LuScPCl (No. 160), (112̄0)-oriented surface, 7.6 Å film by WC → work function φ 3.17 eV